First-principles data

Compound, Case, Theory, Remark, Result
"two-layer WSSe stack with atomic planes S, W, Se, Se, W, S from bottom to top, under interlayer sliding from AbA BcB into AbA CaC stacking", "under a vertical pressure of 8 GPa, sites lettered from the bottom, anions in capitals", HSE06-D3(BJ) on r2SCAN+rVV10 geometries, not checked against measurements, change in the electrostatic potential step (vacuum above minus below) 214.1 mV; switchable 2D polarization (half the magnitude of the change in the vertical dipole per area) 0.948 pC/m
bilayer of GaSe-type Ga2SeTe (Te-Ga-Ga-Se from the bottom) on ZrSe2 sliding from AbC AccA to AbC BaaB stacking, "sites lettered from the bottom, anions in capitals, strained to a common lattice", DFT (LDA), "not checked against measurements; rough, as the gap is nearly or fully closed", change in the electrostatic potential step (vacuum above minus below) -101.8 mV; switchable 2D polarization (half the magnitude of the change in the vertical dipole per area) 0.451 pC/m; sliding barrier (out of AbC AccA stacking) 37.21 meV per unit cell; sliding barrier per area (out of AbC AccA stacking) 2.993 meV/Å²; sliding barrier (out of AbC BaaB stacking) 3.58 meV per unit cell; peak interlayer shear stress (out of AbC AccA stacking) 529 MPa
bilayer of GaSe-type GaInSe2 (Se-Ga-In-Se from the bottom) sliding from AbbA BccB to AbbA CaaC stacking, "sites lettered from the bottom, anions in capitals", HSE06-D3(BJ) on r2SCAN+rVV10 geometries, not checked against measurements, change in the electrostatic potential step (vacuum above minus below) 18.1 mV; switchable 2D polarization (half the magnitude of the change in the vertical dipole per area) 0.080 pC/m
an antiparallel bilayer of CdI2-type CaBr2 sliding from AbC AcB to AbC BaC stacking, "sites lettered from the bottom, anions in capitals", HSE06-D3(BJ) on r2SCAN+rVV10 geometries, not checked against measurements, change in the electrostatic potential step (vacuum above minus below) 74.9 mV; switchable 2D polarization (half the magnitude of the change in the vertical dipole per area) 0.332 pC/m